Formula	System	Theory	Isotropic ¹³C hyperfine coupling constant [MHz]	Anisotropic ¹³C HFC A_aniso (A∥ = A_iso + 2A_aniso) [MHz]	Spin-up minus spin-down electron count in the atom's Voronoi cell [electrons]
4H-SiC	Be-Ti pair (Be_Si–Ti_Si), 4H polytype, charge -1, spin 1/2, on the hexagonal site of Si and the quasi-cubic site of Si, about C1 symmetry, nucleus: C with 3 Si at 1.86 Å, with the most spin	PBEsol on HSE06 geometries	47.7	38.8	0.422
diamond (C)	Mg-Sn pair (Mg_C–Sn_C), charge +1, spin 1/2, about Cs symmetry, nucleus: C with 3 C at 1.49 to 1.61 Å, 1 Mg at 1.87 Å and 1 Sn at 2.31 Å, 3.11 Å from the atom with the most spin, mean of 2 alike	DD-PBE0 on HSE06 geometries	37.2	16.8	0.135